orthorhombic VLi<sub>4</sub>N<sub>3</sub> in Ibca, no. 73; r2SCAN meta-GGA; energy separation ΔE to the next valence band 0.02 eV